Calculated properties

r2SCAN gives CuCrZrSe4 in #74 a hull distance of 9 meV atom⁻¹, an atomization energy per atom of 4.33 eV atom⁻¹ and a mass per unit volume of 5.66 g/cm^3.
r2SCAN gives Y4RhAl12 in #229 a bulk modulus of 90 GPa.